Computed values

Calculations on Cs3Nb2Cl15 [P-1] with r²SCAN+rVV10 yield a density of 3.05 g/cc, a formation energy with respect to competing phases of 19 meV/atom and an E_coh per atom of 3.51 eV/atom.